{"formula": "AlTiTaN4", "sg": "Pmc21", "xc": "r2SCAN meta-GGA", "net magnetic moment [μB/atom]": 0.00}